* Sr2Pt4Al3Si in C222, Pb_Al center (4-fold site), 1/9 substitution: HSE06 ΔE_sub 1.6 eV
* BaPb2C2O6F2 in R-3m, In_Pb center, 1/8 substitution: r²SCAN+D3(BJ) ΔE_sub 1.0 eV
* Ge5Te6 in C2/m, Sb_Ge center (site 2 of 3), 1/15 substitution: OFR2 (remark: doubtful: it includes the strain energy of another functional's geometry) ΔE_sub -0.1 eV
* CuAl5 in P-3m1, Ag_Cu center, 1/4 substitution: rev-vdW-DF2 (remark: doubtful: it includes the strain energy of another functional's geometry) ΔE_sub 0.2 eV